DFT results

tetragonal TlPd5As [P4/mmm]
functional: PBEsol
electronic density of states near the Fermi level (within about 0.2 eV): 0.151 states/eV per atom

rhombohedral HgSnF6 [R-3], on the lattice of HgPbF6
functional: DD-r2SCANH
computed energy gap: 7.39 eV

hexagonal SrCaNBr [P6_3mc]
functional: PET-MAD-S 1.6 (machine-learned potential)
Voigt–Reuss–Hill shear modulus: 35.30 GPa
Young's modulus (Voigt–Reuss–Hill average): 86.44 GPa
elastic tensor component C11: 105.4 GPa
elastic tensor component C12: 32.70 GPa
elastic tensor component C13: 23.09 GPa
elastic tensor component C33: 102.5 GPa

orthorhombic ordered Sn0.5Ge0.5 [I2_12_12_1]
functional: PBEsol
remark: metallic, and in good metals electrons carry most of the heat; the lattice part leaves out scattering by electrons, so may be too high
lowest zone-center optical phonon frequency (negative if imaginary): 46.20 cm^-1
isotropic average of the lattice thermal conductivity tensor at 300 K: 12.19 W m-1 K-1
isotropic average of the lattice thermal conductivity tensor at 300 K in the absence of isotopic disorder: 12.67 W m-1 K-1